We ran HSE06 hybrid DFT on the P_O defect in hafnium zirconium oxide HfZrO4 (P21, #4) (an ordered alloy, on the 2a site with 2 Zr + 1 Hf + 1 O neighbours at a mean 2.21 Å) (remark: an unsure finite-size correction; the host's gap may be too narrow; not checked against measurements) and found that its (+5/+3) level relative to the valence band maximum is 2.66 eV and its (+5/+3) level's depth below the conduction band minimum is 3.08 eV.

When a vacancy of S in free-standing monolayer 2H-MoS2 is calculated with rev-vdW-DF2 (remark: such values missed their lab check), the (0/-1) level relative to the valence band maximum is 1.61 eV, the (0/-1) level's depth below the conduction band minimum is 0.12 eV and the CTL (0/-1) w.r.t. vacuum is -4.55 eV.

We ran r2SCAN meta-GGA on a vanadium dopant on a silicon site in beta-Si3N4 (P63/m, #176) (in its lowest form at each charge) (remark: not checked against measurements) and found that its (0/-1) level relative to the valence band maximum is 2.37 eV, its pressure coefficient of ε(0/-1) − EV is 16 meV/GPa and its d(EC − ET)/dp, 0/-1 level is -2 meV/GPa.

We ran DD-RSH-CAM on the Ge_Al defect in scandium aluminum nitride ScAl7N8 (Cm, #8) (an ordered alloy, on the 2a site with 4 N neighbours at a mean 1.91 Å) (remark: this method missed its lab check) and found that its (+1/-1) level relative to the valence band maximum is 5.02 eV and its (+1/-1) level's depth below the conduction band minimum is 1.00 eV.